With DFT (PBEsol), we obtain for ordered Sn0.25Ge1.75Pb (P3m1) a formation energy of 0.27 eV per atom.